Task: estimate the r2SCAN meta-GGA result for yttrium oxycyanamide [#194].
Answer: highest phonon frequency 2229 cm-1, mean phonon frequency 462 cm-1, Debye temperature of the mean phonon frequency 887 K, widest phonon gap 717 cm-1, zero point energy 86.0 meV/atom and isochoric specific heat at 298 K 0.503 J/(g K)

Q: What does r2SCAN meta-GGA give for BeP2 [C2/c]?
A: The highest phonon frequency is 675 cm-1, the mean phonon frequency is 399 cm-1, the Debye temperature of the mean phonon frequency is 766 K, the widest phonon gap is 52 cm-1, the zero point energy is 74.3 meV/atom and the isochoric specific heat at 298 K is 0.766 J/(g K).

Q: What does r2SCAN meta-GGA give for TaRuP [#62] (remark: may be too low, without LO-TO splitting)?
A: The highest phonon frequency is 425 cm-1.

Task: estimate the r2SCAN meta-GGA result for ZnGa₄As₄S [#160].
Answer: highest phonon frequency 360 cm-1, highest longitudinal phonon frequency at gamma 360 cm-1, mean phonon frequency 186 cm-1, Debye temperature of the mean phonon frequency 356 K, widest phonon gap 32 cm-1 and zero point energy 34.5 meV/atom